First-principles data

compound & symmetry & system & functional & remark & result \\
\hline
Co$_2$Hf$_3$Si$_4$ & C2/m & - & r2SCAN meta-GGA & - & electronic DOS in a window of about ±0.4 eV centered on the Fermi energy 0.523 states/eV per atom \\
Mg3PdIn & - & (001) film, about 9 Å thick (on the ordered crystal's own axes), with Al for the outermost In & DFT (PBEsol) & - & mean distance to the closest neighbouring atom 2.620 angstrom; distance between the outermost atomic planes 6.666 angstrom; separation between a replacement atom and the closest atom in the rest of the thin film 2.503 angstrom \\
BaCd$_2$Cs$_2$Se$_4$ & C2/m & S$_{\mathrm{Se}}$ center (3-fold site), 1 in 12 & DFT (PBEsol) & - & computed widest gap in the density of states around E$_F$ 1.449 eV; computed gap between the highest occupied and lowest unoccupied levels 1.449 eV \\
Zn3Hg5Se4Te4 & P1 & - & DFT (PBEsol) & - & energy of mixing ΔE$_{mix}$ (reference states: Hg$_2$SeTe and Zn$_2$SeTe, both in space group I-42m) 11.86 meV atom⁻¹ \\
Sc2Pd3Au4 & C2/m & - & r2SCAN meta-GGA & - & lattice parameter a 9.275 angstrom; b lattice parameter 4.084 angstrom; c-axis length 8.580 angstrom; density 13.04 g/cm3; mean distance to the closest neighbouring atom 2.825 angstrom; lattice angle β of the conventional cell 110.2 ° \\
NiBi & Cmcm & (100) surface, 9.2 Å film & r2SCAN+rVV10 & doubtful & electronic DOS in a window of about ±0.2 eV centered on the Fermi energy 0.562 states/eV per atom \\
ScSb5Se3Te6 & Cm & sheet, 2 layers & MS1 & doubtful & ionization energy 5.08 eV \\
ScAlGe & C2/m & - & PET-OMAD-S (machine-learned potential) & without LO-TO splitting & top zone-centre optical mode 320 cm^-1 \\
AuSb$_2$Sn & Cmmm & (100) facet, 11.8 Å film & PBEsol+D3 & doubtful: it includes the strain energy of another functional's geometry & surface energy 0.58 J m⁻² \\
GeSiC & P1 & - & MS1 & doubtful & electronic DOS in a window of about ±0.4 eV centered on the Fermi energy 0.116 states/eV per atom \\
Au$_5$InMn & P4/mmm & - & r2SCAN meta-GGA & - & electronic DOS in a window of about ±0.4 eV centered on the Fermi energy 0.378 states/eV per atom; DOS spin polarization near E$_F$ -15.38 %; maximum spin magnetic moment on a single atom 4.463 Bohr magnetons \\
Pd4BiAs3 & Imm2 & (010) surface, 18.0 Å film & optB88-vdW & - & electronic DOS in a window of about ±0.2 eV centered on the Fermi energy 0.523 states/eV per atom \\
Ti3Te2 & I4/mmm & sheet, 2 layers & r2SCAN+rVV10 & - & electron work function 4.20 eV \\
Cu$_3$FeHf$_4$ & Pmmm & - & HSE06 hybrid DFT & - & electronic DOS in a window of about ±0.4 eV centered on the Fermi energy 0.667 states/eV per atom \\
CrSe$_8$V$_3$ & R-3m & P$_{\mathrm{Se}}$ center (next to 1 Cr and 2 V), 1 in 16 & rVV10 & - & electronic DOS in a window of about ±0.4 eV centered on the Fermi energy 0.635 states/eV per atom; DOS spin polarization near E$_F$ -8.26 %; net spin magnetisation per cell 4.131 Bohr magnetons; maximum spin magnetic moment on a single atom 2.244 Bohr magnetons \\
Cs$_4$IrO$_2$S$_2$ & P-1 & - & HSE06 hybrid DFT & doubtful: it includes the strain energy of another functional's geometry & enthalpy of formation -0.99 eV atom⁻¹ \\